Computed values

r2SCAN+rVV10 gives perovskite-type CaTiO₃ in which lanthanum replaces 4 of the calcium atoms and scandium replaces 4 of the titanium atoms in 8 formula units (one quasirandom arrangement, vanishing stress tensor, sp. gr. P1) (remark: not checked against measurements) a mean bond distance around Sc of 2.077 angstrom, a minimum bond length around Sc of 2.008 angstrom, an effective coordination number of Sc of 5.9, a maximum Sc displacement from the ideal position of 0.08 angstrom and a maximum O displacement from the ideal position of 0.65 angstrom.